Simulation summary

HfSi3C4 [P-4m2]
functional: DFT-PBE
remark: doubtful: it includes the strain energy of another functional's geometry
formation energy: -0.10 eV/atom

AuBi [P4/mmm]
functional: rSCAN
calculated band gap: 0.00 eV

Mg3ZnO4 [Pmm2]
functional: DFT-r2SCAN
remark: doubtful: it includes the strain energy of another functional's geometry
formation energy: -2.64 eV/atom

ZrMnNi2 [Amm2]
functional: PET-OMat-S (machine-learned potential)
shear modulus (Hill average): 37.69 GPa
Young's modulus (Hill average): 102.8 GPa
Poisson's ratio (Hill average): 0.364
longitudinal speed of sound in a polycrystal: 4.869 km/s
transverse speed of sound in a polycrystal: 2.249 km/s
elastic Debye temperature: 308.0 K